Computed values

SOGGA11 predicts that WMoRu5Ir (C2, #5) has a density of states within about 0.4 eV of the Fermi level of 0.849 states/eV per atom. DFT-PBEsol gives Sc4AgGa2In (R-3m, #166) (at a pressure of 4 GPa) a density of states within about 0.2 eV of the Fermi level of 0.840 states/eV per atom. AM05 gives CaMgPb2P4 (Ama2, #40) (remark: doubtful: it includes the strain energy of another functional's geometry) an energy relative to the I-4 order of 49.51 meV/atom. DFT-PBEsol predicts that anti-Ruddlesden–Popper Ca4As2O (+1.5% biaxial strain in (100), no Poisson relaxation) has a mean electron mass of 0.26 electron masses. DFT-r2SCAN gives Ni3As2O8 (P-1, #2) (remark: doubtful: the run may have ended in a false, metastable or unconverged electronic or spin state) an energy of formation of -1.22 eV per atom. When Ni3As2O8 (phase not stated) is measured, the formation enthalpy is -1849.3 kJ/mol (298.15 K). WC predicts that Ga4N2AsSb (P3m1, #156) has a density of states within about 0.2 eV of the Fermi level of 0.217 states/eV per atom. N12 predicts that Zr4FeNiSb2 (Pm, #6) has a density of states within about 0.2 eV of the Fermi level of 0.813 states/eV per atom. PET-OMat-S (machine-learned potential) predicts that ZrTi6C2N5 (Cm) (-1% uniaxial strain along [010]) has an energy relative to the unstrained cell of 1.523 meV/atom and a uniaxial stress, positive in tension of -4.885 GPa. DFT-r2SCAN predicts that IrAg7 (Fm-3m, #225) (at a pressure of 9 GPa) has a volume of 15.8 Å³ per atom. DFT-PBEsol predicts that Li2CuPS4 (I-42m, #121) has a lattice constant a of 5.133 Å, a lattice constant c of 11.04 Å, a density of 2.702 g/cm³ and a mean distance to the nearest neighbour of 2.179 Å. HSE06+D3(BJ) gives C3H5AuFN (P2_1/m, #11) (remark: doubtful: it includes the strain energy of another functional's geometry) an energy of formation of -0.18 eV per atom. optB88-vdW predicts that CoCu (P3m1, #156) has a density of states within about 0.2 eV of the Fermi level of 0.662 states/eV per atom, a mean Fermi velocity of 3.982 10⁵ m/s, a spin polarisation near the Fermi level of -50.04 % and a largest spin moment on one atom of 1.519 μB. DFT-HSE06 gives W3Si2 (P4/mbm, #127) (-1% isotropic strain within the (001) plane) a volume of 14.1 Å³ per atom. MS-PBEl predicts that SrMoTeO6 (P312, #149) has a mean electron mass of 2.17 electron masses. r²SCAN+D3(BJ) predicts that C4H5N3Se (P-1, #2) (at a pressure of 1.5 GPa) has a lattice constant a of 6.275 Å, a lattice constant b of 6.448 Å, a lattice constant c of 6.758 Å, a density of 2.249 g/cm³, a mean distance to the nearest neighbour of 1.186 Å and a shortest distance from N to its first shell of neighbours of 1.028 Å. DFT-PBEsol gives Nb2Ga (I4/mmm, #139) (in the Nb2Sn lattice) a density of states within about 0.2 eV of the Fermi level of 1.070 states/eV per atom, a mean Fermi velocity of 2.521 10⁵ m/s, a Poisson's ratio (Hill average) of 0.308, a longitudinal speed of sound in a polycrystal of 4.625 km/s, a transverse speed of sound in a polycrystal of 2.436 km/s and an elastic Debye temperature of 305.7 K. DFT-r2SCAN predicts that CaZrSeO6 (P312, #149) (in the CaZrTeO6 lattice) has an elastic constant C33 of 91.27 GPa, an elastic constant C44 of 31.93 GPa, a Poisson's ratio (Hill average) of 0.265, a longitudinal speed of sound in a polycrystal of 5.872 km/s, a transverse speed of sound in a polycrystal of 3.320 km/s and an elastic Debye temperature of 459.2 K. EV93 predicts that MgAlGaHfO6 (R3, #146) (remark: doubtful) has a hole mass (harmonic mean over directions) of 2.804 m_e. WC predicts that ScAgLi2 (Fm-3m, #225) has a density of states within about 0.2 eV of the Fermi level of 1.305 states/eV per atom and a mean Fermi velocity of 2.602 10⁵ m/s. DFT-PBEsol predicts that HfGe2SiO8 (Cmmm) has a volume of 9.7 Å³ per atom. DFT-r2SCAN predicts that ordered In0.8Al0.2P0.2Sb0.8 (R3m, #160) has a volume of 32.1 Å³ per atom. PBE0@PBE gives monoclinic aluminum orthoniobate (ε_[010] = -0.8%, uniaxial) a calculated band gap of 6.30 eV. SCAN gives SrNiRuGe2 (I-4m2, #119) a density of states within about 0.2 eV of the Fermi level of 0.321 states/eV per atom. DFT-r2SCAN predicts that MnFe5Ni2 (P4_2/mmc, #131) has a density of states within about 0.4 eV of the Fermi level of 0.790 states/eV per atom, a spin polarisation near the Fermi level of -64.18 %, a largest spin moment on one atom of 3.259 μB and an energy relative to the I4/mmm order of -15.76 meV/atom. SOGGA11 predicts that InPt5Pd2 (I4/mmm, #139) has a calculated band gap of 0.00 eV. SevenNet-l3i5 (machine-learned potential) predicts that Mn2CoInN (P4/mmm, #123) has a lowest optical phonon at the zone centre (negative if imaginary) of 104.5 cm⁻¹. mBEEF gives LaCoIr (Imma, #74) a density of states within about 0.2 eV of the Fermi level of 0.711 states/eV per atom. DFT-r2SCAN gives Ta5CN4 (R-3m, #166) a density of states within about 0.2 eV of the Fermi level of 0.339 states/eV per atom. DFT-PBEsol predicts that ordered YAgHf0.5Zr0.5S4 (C2/m, #12) has a hole mass (harmonic mean over directions) of 0.391 m_e. DFT-PBEsol predicts that bismuth orthoniobate (P2/c, #13) has a bulk modulus of 137 GPa. PET-MAD-S 1.6 (machine-learned potential) gives Sc6Zn5In (Cmmm, #65) (remark: without LO-TO splitting) a top optical phonon of 237 cm⁻¹. HSE06+D3(BJ) gives ordered Sn0.75Si0.25SSe (P2/m, #10) (in the Sn3GeS4Se4 lattice) a calculated smallest direct gap of 1.740 eV.